{"compound": "La2Ge2Si", "space_group": "Cmcm", "method": "the RPA on the bulk modulus (on r2SCAN's orbitals)", "B_RPA [GPa]": 81.5}
{"compound": "S2Sc4Si", "space_group": "Cmmm, No. 65", "method": "the RPA on the bulk modulus (on r2SCAN's orbitals)", "B_RPA [GPa]": 78}
{"compound": "O2ZnZr4", "space_group": "Cmcm, No. 63", "method": "the RPA on the bulk modulus (on r2SCAN's orbitals)", "B_RPA [GPa]": 161}
{"compound": "Mo3Si4Y2", "space_group": "P21/c, No. 14", "method": "the RPA on the bulk modulus (on r2SCAN's orbitals)", "B_RPA [GPa]": 155}
{"compound": "Bi6O8S", "space_group": "R-3", "method": "the RPA on the bulk modulus (on r2SCAN's orbitals)", "B_RPA [GPa]": 28.6}
{"compound": "AsIn4P3", "space_group": "Amm2, No. 38", "method": "the RPA on the bulk modulus (on r2SCAN's orbitals)", "B_RPA [GPa]": 70.5}